Computed values

Ru₃Rh₄Co₇ (#156); MACE-MPA-0 (machine-learned potential); K_0: 241 GPa